First-principles data

[r2SCAN+rVV10] Ag1 Sb1 Te1(100) surface (Pnma, No. 62): surface energy = 0.3 J/m²
[r2SCAN+rVV10] wurtzite-derived CdGeN2(110) surface: surface energy = 1.8 J/m²
[r²SCAN] V3Si2O8 (P21/c), (10-2) surface: surface energy = 1.0 J/m²
[PBEsol] Al12 Fe7(101) surface (P-1, No. 2): surface energy = 2.0 J/m²
[PBEsol] perovskite CaNbO3(012) surface: surface energy = 1.5 J/m²
[r²SCAN] L10 MnPd(211) surface: surface energy = 1.9 J/m²
[r2SCAN+U] Fe3 Ga1 Li4 O8(201) surface (P-4m2, No. 115): surface energy = 0.9 J/m²
[r²SCAN] C4 Nb1 Zr3(01-18) surface (R-3m, No. 166): surface energy = 1.6 J/m²
[r²SCAN] Au1 Ba1(001) surface (Pnma, No. 62): surface energy = 0.5 J/m²
[r²SCAN] Au2 Cd1 Li1(112) surface (I-4m2, No. 119): surface energy = 0.8 J/m²
[r²SCAN] MAX-phase V2GeC(20-23) surface: surface energy = 2.1 J/m²
[r²SCAN] Mg6 Ni1(-113) surface (P-1, No. 2), no spin: surface energy = 0.8 J/m²